DFT results

AlPd5Zn2 (I4/mmm) | DFT-r2SCAN | n(Pd 4d) per atom summed over filled states 9.5 | occupied Pd 4d band center relative to the Fermi level -3.14 eV | n(Zn 3d) per atom summed over filled states 10 | occupied Zn 3d band center relative to the Fermi level -7.48 eV | n(Al 3p) per atom summed over filled states 2.0 | occupied Al 3p band center relative to the Fermi level -3.95 eV